Simulation summary

formula & system & method & result \\
\hline
P substituting for Ti at the (011) twin boundary in C54 TiSi2 & solute density 3.53 per nm², axis labels chosen so that a < b < c & r²SCAN & smallest distance between an phosphorus atom and any silicon atom 2.31 Å; smallest distance between an phosphorus atom and any titanium atom 2.67 Å; Bader charge of the P solute -1.10 e; expansion normal to the boundary relative to the clean boundary 0.13 Å \\
substitutional P on Co sites at the Σ11 (113)[1-10] STGB in fluorite CoSi2 & 1.07 solutes per nm² of boundary & r²SCAN & smallest distance between an phosphorus atom and any silicon atom 2.21 Å; smallest distance between an phosphorus atom and any cobalt atom 2.24 Å; expansion normal to the boundary relative to the clean boundary 0.08 Å \\